First-principles data

CsMgBr3 in P63/mmc, (10-10) surface, 13.1 Å film by MS-PBEl -> electron affinity 1.0 eV
MoZnInF6 in P312, (11-20) surface, 11.0 Å film by hybrid DFT (HSE06) -> electron affinity 2.9 eV